Ta5Rh (P4/mmm), Mn substituting for Ta (site 2 of 3), 1 in 20
functional: r2SCAN+rVV10
density of states within about 0.4 eV of the Fermi level: 0.807 states/eV per atom
spin polarisation near the Fermi level: 6.82 %
net spin moment of the cell: 3.81 μB
largest spin moment on one atom: 3.801 μB